First-principles data

With Boltzmann equation in r2SCAN, we obtain for LaHS in P6₃/mmc a proportion of κL due to wave-like phonon tunnelling at 300 K (Boltzmann equation, r2SCAN) of 0.38 %, an anisotropy factor κ_lat(max)/κ_lat(min) at T = 300 K from the BTE with the r2SCAN meta-GGA of 1.30, a κ_lat along the lowest-conductivity axis (T = 300 K, r²SCAN) of 10.0 W m⁻¹ K⁻¹, a mean ratio of phonon line width to phonon frequency at 300 K (DFT-BTE, r2SCAN) of 0.74 % and an orientation-averaged phonon thermal conductivity at 300 K from r²SCAN Boltzmann transport calculations of 12.03 W m⁻¹ K⁻¹. With Boltzmann equation in r2SCAN, we obtain for AgMg2AlTe4 in I-42m a proportion of κL due to wave-like phonon tunnelling at 300 K (Boltzmann equation, r2SCAN) of 2.45 %, an anisotropy factor κ_lat(max)/κ_lat(min) at T = 300 K from the BTE with the r2SCAN meta-GGA of 1.00, a lattice contribution to the thermal conductivity along the least conducting axis at 300 K, calculated by solving the BTE with the r²SCAN functional of 2.91 W m⁻¹ K⁻¹, a mean ratio of phonon line width to phonon frequency at 300 K (DFT-BTE, r2SCAN) of 1.53 % and an average κL (r2SCAN, 300 K) of 2.91 W m⁻¹ K⁻¹. Calculations on GeSi₃ in P4̄m2 with Boltzmann equation in r2SCAN yield a proportion of κL due to wave-like phonon tunnelling at 300 K (Boltzmann equation, r2SCAN) of 0.04 %, an anisotropy factor κ_lat(max)/κ_lat(min) at T = 300 K from the BTE with the r2SCAN meta-GGA of 1.31, a lattice contribution to the thermal conductivity along the least conducting axis at 300 K, calculated by solving the BTE with the r²SCAN functional of 70.31 W m⁻¹ K⁻¹, a mean ratio of phonon line width to phonon frequency at 300 K (DFT-BTE, r2SCAN) of 0.34 % and an average κL (r2SCAN, 300 K) of 85.0 W m⁻¹ K⁻¹. When Si0.75Ge0.25 (alloy, amorphous) is measured, the thermal conductivity is 0.76 W/(m K) (298 K, sputtered film, out-of-plane). Calculations on rucklidgeite (PbBi₂Te₄) with Boltzmann equation in r2SCAN+rVV10 yield a proportion of κL due to wave-like phonon tunnelling at 300 K (Boltzmann equation, r2SCAN) of 11.41 %, an anisotropy factor κ_lat(max)/κ_lat(min) at T = 300 K from the BTE with the r2SCAN meta-GGA of 2.08, a lattice contribution to the thermal conductivity along the least conducting axis at 300 K, calculated by solving the BTE with the r²SCAN functional of 0.75 W m⁻¹ K⁻¹, a mean ratio of phonon line width to phonon frequency at 300 K (DFT-BTE, r2SCAN) of 2.51 % and an orientation-averaged phonon thermal conductivity at 300 K from r²SCAN Boltzmann transport calculations of 1.28 W m⁻¹ K⁻¹. Calculations on MoN₂ (molybdenum dinitride) in P6̄m2 with Boltzmann equation in r2SCAN yield a proportion of κL due to wave-like phonon tunnelling at 300 K (Boltzmann equation, r2SCAN) of 0.01 %, a r2SCAN anisotropy ratio (max/min) of the lattice thermal conductivity κL at 300 K of 1.27, a κ_lat along the lowest-conductivity axis (T = 300 K, r²SCAN) of 143.19 W m⁻¹ K⁻¹, a r2SCAN average phonon linewidth-to-frequency ratio at 300 K of 0.2 % and an orientation-averaged phonon thermal conductivity at 300 K from r²SCAN Boltzmann transport calculations of 155.85 W m⁻¹ K⁻¹. Calculations on cadmium aluminum bismuth telluride (CdAlBiTe) in R3m with Boltzmann equation in r2SCAN+rVV10 yield a proportion of κL due to wave-like phonon tunnelling at 300 K (Boltzmann equation, r2SCAN) of 1.00 %, a κL,max/κL,min (r2SCAN+vdW, 300 K) of 1.13, a lattice thermal conductivity along the least conductive direction at 300 K (dispersion-corrected r2SCAN) of 5.76 W m⁻¹ K⁻¹, a r2SCAN+vdW average phonon linewidth-to-frequency ratio at 300 K of 1.1 % and an orientation-averaged phonon thermal conductivity at 300 K from r²SCAN Boltzmann transport calculations of 6.25 W m⁻¹ K⁻¹. With Boltzmann equation in r2SCAN, we obtain for barium zinc sulfide (Ba₂ZnS₃) in Pnma a proportion of κL due to wave-like phonon tunnelling at 300 K (Boltzmann equation, r2SCAN) of 10.00 %, an anisotropy factor κ_lat(max)/κ_lat(min) at T = 300 K from the BTE with the r2SCAN meta-GGA of 1.64, a lattice contribution to the thermal conductivity along the least conducting axis at 300 K, calculated by solving the BTE with the r²SCAN functional of 1.29 W m⁻¹ K⁻¹, a mean ratio of phonon line width to phonon frequency at 300 K (DFT-BTE, r2SCAN) of 2.70 % and an average κL (r2SCAN, 300 K) of 1.6 W m⁻¹ K⁻¹. Calculations on Zn₃TeS₂ in Cc with Boltzmann equation in r2SCAN yield a proportion of κL due to wave-like phonon tunnelling at 300 K (Boltzmann equation, r2SCAN) of 1.07 %, an anisotropy factor κ_lat(max)/κ_lat(min) at T = 300 K from the BTE with the r2SCAN meta-GGA of 1.17, a lattice contribution to the thermal conductivity along the least conducting axis at 300 K, calculated by solving the BTE with the r²SCAN functional of 12.53 W m⁻¹ K⁻¹, a mean ratio of phonon line width to phonon frequency at 300 K (DFT-BTE, r2SCAN) of 1.69 % and an orientation-averaged phonon thermal conductivity at 300 K from r²SCAN Boltzmann transport calculations of 13.52 W m⁻¹ K⁻¹. Calculations on barium silver tin sulfide (BaAg₂SnS₄) in I222 with Boltzmann equation in r2SCAN+rVV10 yield a proportion of κL due to wave-like phonon tunnelling at 300 K (Boltzmann equation, r2SCAN) of 16.68 %, an anisotropy factor κ_lat(max)/κ_lat(min) at T = 300 K from the BTE with the r2SCAN meta-GGA of 1.50, a lattice contribution to the thermal conductivity along the least conducting axis at 300 K, calculated by solving the BTE with the r²SCAN functional of 0.68 W m⁻¹ K⁻¹, a mean ratio of phonon line width to phonon frequency at 300 K (DFT-BTE, r2SCAN) of 6.47 % and an orientation-averaged phonon thermal conductivity at 300 K from r²SCAN Boltzmann transport calculations of 0.83 W m⁻¹ K⁻¹. With Boltzmann equation in r2SCAN+rVV10, we obtain for barium bismuth nitride (Ba₃BiN) in P6₃/mmc a proportion of κL due to wave-like phonon tunnelling at 300 K (Boltzmann equation, r2SCAN) of 7.85 %, an anisotropy factor κ_lat(max)/κ_lat(min) at T = 300 K from the BTE with the r2SCAN meta-GGA of 3.12, a lattice contribution to the thermal conductivity along the least conducting axis at 300 K, calculated by solving the BTE with the r²SCAN functional of 0.89 W m⁻¹ K⁻¹, a mean ratio of phonon line width to phonon frequency at 300 K (DFT-BTE, r2SCAN) of 4.23 % and an orientation-averaged phonon thermal conductivity at 300 K from r²SCAN Boltzmann transport calculations of 1.52 W m⁻¹ K⁻¹. With Boltzmann equation in r2SCAN, we obtain for Ag2Ga2TeSe3 in C2 a proportion of κL due to wave-like phonon tunnelling at 300 K (Boltzmann equation, r2SCAN) of 13.91 %, an anisotropy factor κ_lat(max)/κ_lat(min) at T = 300 K from the BTE with the r2SCAN meta-GGA of 1.19, a lattice contribution to the thermal conductivity along the least conducting axis at 300 K, calculated by solving the BTE with the r²SCAN functional of 0.75 W m⁻¹ K⁻¹, a mean ratio of phonon line width to phonon frequency at 300 K (DFT-BTE, r2SCAN) of 4.89 % and an average κL (r2SCAN, 300 K) of 0.803 W m⁻¹ K⁻¹. Calculations on magnesium cadmium selenide (Mg₂Cd₃Se₅) in I4̄m2 with Boltzmann equation in r2SCAN yield a proportion of κL due to wave-like phonon tunnelling at 300 K (Boltzmann equation, r2SCAN) of 1.82 %, an anisotropy factor κ_lat(max)/κ_lat(min) at T = 300 K from the BTE with the r2SCAN meta-GGA of 1.39, a lattice contribution to the thermal conductivity along the least conducting axis at 300 K, calculated by solving the BTE with the r²SCAN functional of 4.33 W m⁻¹ K⁻¹, a mean ratio of phonon line width to phonon frequency at 300 K (DFT-BTE, r2SCAN) of 1.39 % and an average κL (r2SCAN, 300 K) of 5.46 W m⁻¹ K⁻¹. Calculations on zinc tungsten nitride (ZnWN₂) in P6₃/mmc with Boltzmann equation in r2SCAN yield a proportion of κL due to wave-like phonon tunnelling at 300 K (Boltzmann equation, r2SCAN) of 1.02 %, an anisotropy factor κ_lat(max)/κ_lat(min) at T = 300 K from the BTE with the r2SCAN meta-GGA of 3.22, a lattice contribution to the thermal conductivity along the least conducting axis at 300 K, calculated by solving the BTE with the r²SCAN functional of 6.91 W m⁻¹ K⁻¹, a mean ratio of phonon line width to phonon frequency at 300 K (DFT-BTE, r2SCAN) of 1.24 % and an average κL (r2SCAN, 300 K) of 17.2 W m⁻¹ K⁻¹. Calculations on barium magnesium antimonide (BaMg₂Sb₂) in P3̄m1 with Boltzmann equation in r2SCAN+rVV10 yield a proportion of κL due to wave-like phonon tunnelling at 300 K (Boltzmann equation, r2SCAN) of 0.69 %, an anisotropy factor κ_lat(max)/κ_lat(min) at T = 300 K from the BTE with the r2SCAN meta-GGA of 1.10, a lattice contribution to the thermal conductivity along the least conducting axis at 300 K, calculated by solving the BTE with the r²SCAN functional of 6.99 W m⁻¹ K⁻¹, a mean ratio of phonon line width to phonon frequency at 300 K (DFT-BTE, r2SCAN) of 0.79 % and an orientation-averaged phonon thermal conductivity at 300 K from r²SCAN Boltzmann transport calculations of 7.44 W m⁻¹ K⁻¹. Calculations on zircon-type scandium(III) phosphate with Boltzmann equation in r2SCAN yield a proportion of κL due to wave-like phonon tunnelling at 300 K (Boltzmann equation, r2SCAN) of 3.77 %, an anisotropy factor κ_lat(max)/κ_lat(min) at T = 300 K from the BTE with the r2SCAN meta-GGA of 1.55, a κ_lat along the lowest-conductivity axis (T = 300 K, r²SCAN) of 14.4 W m⁻¹ K⁻¹, a mean ratio of phonon line width to phonon frequency at 300 K (DFT-BTE, r2SCAN) of 1.09 % and an orientation-averaged phonon thermal conductivity at 300 K from r²SCAN Boltzmann transport calculations of 17.03 W m⁻¹ K⁻¹. With Boltzmann equation in r2SCAN, we obtain for MgHfO₃ (magnesium hafnate) in R3c a proportion of κL due to wave-like phonon tunnelling at 300 K (Boltzmann equation, r2SCAN) of 2.29 %, an anisotropy factor κ_lat(max)/κ_lat(min) at T = 300 K from the BTE with the r2SCAN meta-GGA of 1.19, a lattice contribution to the thermal conductivity along the least conducting axis at 300 K, calculated by solving the BTE with the r²SCAN functional of 11.36 W m⁻¹ K⁻¹, a mean ratio of phonon line width to phonon frequency at 300 K (DFT-BTE, r2SCAN) of 1.33 % and an average κL (r2SCAN, 300 K) of 12.08 W m⁻¹ K⁻¹.